First-principles data

formula	symmetry	method	result
AgC3N2H6S	P-1	r2SCAN+rVV10	mean Bader charge on silver atoms 0.55 e; mean Bader charge on carbon atoms 0.30 e; mean Bader charge on nitrogen atoms -1.24 e; mean Bader charge on hydrogen atoms 0.14 e; mean Bader charge on sulfur atoms 0.16 e
NbV4Sn	F-43m	r2SCAN	interband part of Im ε(ω) at a photon energy of 0.5 eV 124; interband part of Im ε(ω) at a photon energy of 0.75 eV 62; interband part of Im ε(ω) at a photon energy of 1 eV 40; interband part of Im ε(ω) at a photon energy of 1.25 eV 42; interband part of Im ε(ω) at a photon energy of 1.5 eV 37; interband part of Im ε(ω) at a photon energy of 2 eV 24
SrMgSn2Se4	P2/m	r2SCAN+rVV10	theoretical V(∂Eg^dir/∂V) 1.95 eV; modulus of hydrostatic compression 54.5 GPa
Fe3Rh2Ir4	C2/m	r2SCAN	B0 265 GPa
rhodonite (CaMn4Si5O15)	-	r2SCAN+U shifted to the HSE06 gap	n(589 nm) at 32° from the a axis 1.71; refractive index at 589 nm at 24° to the c axis 1.72; principal refractive index at 589 nm (52° from b) 1.72
Ti5Fe4Ni	P4/mmm	r2SCAN	CIE L* 77; a* value 2; b* value 1; CIE 1976 a,b chroma 2
Cs3Ge2BO7	C2/c	HSE06	theoretical minimum direct energy gap 5.60 eV; theoretical SOC-corrected band gap 5.57 eV
MgSc2Hf3N6	C2/m	r2SCAN	wavelength of the dip in reflectivity 540 nm; reflectivity at the dip 2 %
Zr3Ir2	P-3m1	r2SCAN	electronic DOS at the Fermi energy 0.58 per eV per atom
magnesium orthostannate (Mg2SnO4)	Pbam	r2SCAN	first-order pressure coefficient of the electronic gap 53.0 meV/GPa; theoretical ∂Eg/∂(ln V) -7.90 eV; theoretical V(∂Eg^dir/∂V) -7.90 eV; modulus of hydrostatic compression 149 GPa
Co5Si	C2/m	r2SCAN	magnetic moment at the Si site -0.05 μB
KSrGeCl5	C2/c	r2SCAN+rVV10	shortest Ge–Cl distance 2.37 Å; shortest Sr–Cl distance 2.80 Å; shortest K–Cl distance 3.04 Å
ScZn3	Fm-3m	r2SCAN	mean Bader charge on scandium atoms 1.41 e; mean Bader charge on zinc atoms -0.47 e
ScFeSi	I4/mmm	r2SCAN	net magnetic moment μ 0.7 μB/atom
Sc4MgRhIr2	R-3m	r2SCAN	theoretical bandgap energy 0.0 eV
RbMnH3	P63/mmc	r2SCAN	average electron effective mass 1.10 m_0